Simulation summary

Formula, Case, Functional, Remark, Result
clean cobalt (0001) surface, "reaction MoO2Cl2 → MoOCl2* + O* at a full inhibitor layer of acetylacetone (enol) (bound by Hacac → C5H7O2* + ½ H2; 2.7 per nm²), 1.47 nm² cell, gas at 10 Pa", transition-state theory on r2SCAN+rVV10, "not checked against measurements; from a constrained structure, not a true saddle; the inhibitors move aside, over an unknown barrier; the top may be a constrained point on the way into the layer; with estimated vibrations", log10 of the reverse rate constant in s⁻¹ at 400 °C 4.7
bare TiN(100), "reaction [CH3O]* + Ru(dmbd)(CO)3 → [CH3O]Ru(dmbd)(CO)2* + CO (Ru(dmbd)(CO)3 = tricarbonyl(2,3-dimethylbutadiene)ruthenium) at a full inhibitor layer of trimethoxy(propyl)silane (bound by Si(nPr)(OMe)3 → SiC5H13O2* + CH3O*; 1.7 per nm²), 1.78 nm² cell, gas at 10 Pa", transition-state theory on optB88-vdW//r2SCAN+rVV10, not checked against measurements; with estimated vibrations, log10 of the reverse rate constant in s⁻¹ at 250 °C 5.1; log10 of the reactive sticking probability at 250 °C -23.6
clean molybdenum (110) surface, "reaction Ru(EtCp)(NC4H4) → C11H12NRu* + H* (by C-H scission; Ru(EtCp)(NC4H4) = (ethylcyclopentadienyl)(pyrrolyl)ruthenium), 1.12 nm² cell, gas at 10 Pa", transition-state theory on rev-vdW-DF2//r2SCAN+rVV10, this method missed its lab check on sticking probabilities; with estimated vibrations, log10 of the reverse rate constant in s⁻¹ at 250 °C 1.4; log10 of the reactive sticking probability at 250 °C 0.0
amorphous HfO2 with 6.7 OH/nm², "reaction O-H* + WF6 → O-WF5* + HF, 1.19 nm² cell, gas at 10 Pa", transition-state theory on optB88-vdW//r2SCAN+rVV10, r2SCAN+rVV10 missed its lab check on sticking probabilities; a higher saddle may lie on the way; a lower path may exist; one patch of a glass that a learned potential made, log10 of the reverse rate constant in s⁻¹ at 250 °C 7.3; log10 of the reactive sticking probability at 250 °C 0.0
amorphous Al2O3 with 7.2 OH/nm², "reaction O-H* + Si3H8 → O-SiH(SiH3)2* + H2, 1.11 nm² cell, gas at 10 Pa", transition-state theory on rev-vdW-DF2//r2SCAN+rVV10, this method missed its lab check on sticking probabilities; a higher saddle may lie on the way; one patch of a glass that a learned potential made; other bonds change too; the slab has a lower form, log10 of the reverse rate constant in s⁻¹ at 250 °C 1.3; log10 of the reactive sticking probability at 250 °C -8.1
clean tungsten (110) surface, "reaction HfCp(NMe2)3 → C11H22HfN3* + H* (by C-H scission; HfCp(NMe2)3 = (cyclopentadienyl)tris(dimethylamido)hafnium) at a full inhibitor layer of CF3COOH (bound by CF3COOH → C2OF3* + O* + ½ H2; 3.4 per nm²), less one molecule per cell,, 1.48 nm² cell, gas at 10 Pa", transition-state theory on r2SCAN+rVV10, "not checked against measurements; a product has no bond to the surface, and might desorb; with estimated vibrations", log10 of the reverse rate constant in s⁻¹ at 250 °C 8.6
clean ruthenium (0001) surface, "reaction C2H3O2* + NH3 → AcOH + NH2* at a full inhibitor layer of acetic acid (bound by AcOH → C2H3O2* + ½ H2; 7.6 per nm²), 1.57 nm² cell, gas at 10 Pa", transition-state theory on r2SCAN+rVV10, this method missed its lab check on layers' densities and losses, log10 of the reverse rate constant in s⁻¹ at 250 °C 12.8; log10 of the reactive sticking probability at 250 °C -12.1
clean copper (111) surface, "reaction Hf(NMe2)4 → C8H23HfN4* + H* (by C-H scission; Hf(NMe2)4 = tetrakis(dimethylamido)hafnium) at a full inhibitor layer of diethyl sulfide (bound by Et2S → C4H9S* + ½ H2; 2.7 per nm²), 1.48 nm² cell, gas at 10 Pa", transition-state theory on optB88-vdW//r2SCAN+rVV10, "not checked against measurements; a product has no bond to the surface, and might desorb; the inhibitors move aside, over an unknown barrier; with estimated vibrations", log10 of the reverse rate constant in s⁻¹ at 250 °C 10.4
amorphous Ta2O5 with 4.7 OH per nm², "reaction MoCl5 → MoCl4* + Cl* at a full inhibitor layer of acetylacetone (enol) (bound by Hacac + OH* → C5H7O2* + H2O; 3.1 per nm²), 1.27 nm² cell, gas at 10 Pa", transition-state theory on HSE06-D3(BJ)//r2SCAN+rVV10, "not checked against measurements; a product has no bond to the surface, and might desorb; a surface atom is drawn up, over an unknown barrier; from a constrained structure, not a true saddle; one patch of a glass that a learned potential made; other bonds change too; the slab has a lower form; with estimated vibrations", log10 of the reverse rate constant in s⁻¹ at 400 °C -3.0
methylated amorphous SiO2 with 2.8 × 10¹⁴ Si-CH3/cm² and 1.4 × 10¹⁴ OH/cm² (SiOCH model), "reaction O-H* + Ru(acac)3 → O-Ru(acac)2* + Hacac (Ru(acac)3 = tris(acetylacetonato)ruthenium) at a full inhibitor layer of acetic acid (bound by AcOH + OH* → C2H3O2* + H2O; 0.7 per nm²), 1.45 nm² cell, gas at 10 Pa", transition-state theory on r2SCAN+rVV10, not checked against measurements; one patch of a glass that a learned potential made; the slab may have a lower form; with estimated vibrations, "log10 of the reverse rate constant in s⁻¹ at 250 °C 2.1; Ea for desorption of the gaseous product (Arrhenius, 250 °C) 1.24 eV; log10 of the prefactor of desorption of the gaseous product in s⁻¹ at 250 °C 17.8; log10[k_des(product) (s⁻¹)] at 250 °C 5.9; log10 of the reactive sticking probability at 250 °C -22.5"
non-crystalline Si3N4 with 4.3 surface NH2 and 4.3 surface NH per square nanometer, "reaction N-H* + SiMe3Cl → N-SiMe3* + HCl (SiMe3Cl = chlorotrimethylsilane), 1.16 nm² cell, gas at 10 Pa", transition-state theory on rev-vdW-DF2//r2SCAN+rVV10, this method missed its lab check on sticking probabilities; its edge-sharing tetrahedra may be unusually reactive; one patch of a glass that a learned potential made; the adsorbed by-product has given its proton to another atom; the slab has a lower form, log10 of the reverse rate constant in s⁻¹ at 250 °C 1.8
clean (001) surface of C54-type TiSi2, "reaction Si(nPr)(OMe)3 → Si(nPr)(OMe)2* + OMe* (Si(nPr)(OMe)3 = trimethoxy(propyl)silane), 1.57 nm² cell, gas at 10 Pa", transition-state theory on r2SCAN+rVV10, "this method missed its lab check on sticking probabilities; a lower, reacted state exists; other bonds change too; the slab has a lower form", log10 of the reverse rate constant in s⁻¹ at 250 °C 9.8
hydroxylated w-ZnO(0001) with 5.6 bridging OH nm⁻², "reaction Hf(NMe2)4 → Hf(NMe2)3* + NMe2* (with further changes of bonds; Hf(NMe2)4 = tetrakis(dimethylamido)hafnium), 1.08 nm² cell, gas at 10 Pa", transition-state theory on optB88-vdW//r2SCAN+rVV10, r2SCAN+rVV10 missed its lab check on sticking probabilities; crowded by its periodic images; other bonds change too; the polar slab has an unscreened field; the saddle may be that of another motion; with estimated vibrations, log10 of the reverse rate constant in s⁻¹ at 250 °C 2.4
"Mo native oxide, modeled as a-MoO3 with 4.1 OH/nm²", "reaction MoCl5 → MoCl4* + Cl* at a full inhibitor layer of 3-hexyne (bound by hexyne + H* → C6H11*; 2.7 per nm²), 1.46 nm² cell, gas at 10 Pa", transition-state theory on HSE06-D3(BJ)//r2SCAN+rVV10, "not checked against measurements; a product has no bond to the surface, and might desorb; a surface atom is drawn up, over an unknown barrier; an unconfirmed saddle; its electronic state is in doubt; may be too low, as electrons probably enter the slab's coarsely sampled conduction band; one patch of a glass that a learned potential made; with estimated vibrations", log10 of the reverse rate constant in s⁻¹ at 400 °C 8.5